DFT results

We ran LDA on substitutional Pb on the Ge site in Cu2GeS3 (space group Imm2) (1 in 5) (remark: doubtful: it includes the strain energy of another functional's geometry) and found that its substitution energy E_sub is 0.81 eV. We ran MACE-MPA-0 (machine-learned potential) on Ca substituting for Sc in delafossite ScCuO2 (space group R-3m) (1 in 7) and found that its substitution energy E_sub is 2.26 eV. When substitutional Sc on the Ti site in TiV5Pd2 (space group P-4m2) (1 in 4) is calculated with r²SCAN-L (remark: doubtful: it includes the strain energy of another functional's geometry), the substitution energy E_sub is 0.65 eV. When substitutional Ir on the Pt site in RhPtSi (space group F-43m) (1 in 8) is calculated with r²SCAN, the substitution energy E_sub is 0.52 eV. When substitutional Cl on the Te site in ordered MoSe1.5Te0.5 (space group P-6m2) (1 in 6) is calculated with r²SCAN+D3(BJ), the substitution energy E_sub is -0.26 eV. We ran BLYP on substitutional W on the Ag site in AgAlTe2 (space group I-42d) (1 in 8) (remark: doubtful: it includes the strain energy of another functional's geometry) and found that its substitution energy E_sub is 4.87 eV. When Pb substituting for Ga (site 5 of 7) in Ga7As3Sb4 (space group Cm) (1 in 21) is calculated with GGA-PBEsol (remark: doubtful: it includes the strain energy of another functional's geometry), the substitution energy E_sub is 1.43 eV. When substitutional Cl on the S site (next to 3 Cd and 1 Mg) in ordered Mg0.5Cd0.5S0.5Se0.5 (space group Pm) (1 in 8) is calculated with HSE (remark: doubtful: it includes the strain energy of another functional's geometry), the substitution energy E_sub is 1.19 eV. When substitutional Ag on the Li site in antifluorite Li2O (1 in 32) is calculated with WC (remark: doubtful: it includes the strain energy of another functional's geometry), the substitution energy E_sub is 4.03 eV. We ran GGA-PBEsol on substitutional Si on the Ga site (8-fold site) in Y2Pt4NiGa3 (space group C222) (1 in 9) and found that its substitution energy E_sub is -0.27 eV. When substitutional Zn on the Ga site in HfZr2Ga2 (space group P4/mbm) (1 in 12) is calculated with MACE-MPA-0 (machine-learned potential), the substitution energy E_sub is 1.00 eV. When substitutional In on the Al site in CaAu8Al4 (space group C2/m) (1 in 8) is calculated with r²SCAN+D3(BJ)-ATM, the substitution energy E_sub is 0.83 eV.